DFT results

Calculations on a Si atom (bonded to H and 3 N) of intact adsorbed SiH(NMe2)3 on dried amorphous SiO2, with strained, exposed Si and 1.4 free OH per nm² (coverage 0.69 per nm²) with HSE06 ΔSCF on r2SCAN+rVV10 geometries (remark: not checked against measurements; one small patch, and a learned potential made the glass; the surface is metastable, as it has a lower form; at best metastable, as a reacted form is lower) yield a core-level Si 2p3/2 binding-energy shift (relative to Si bonded to H and 3 N in gaseous SiH(NMe2)3) of 1.39 eV.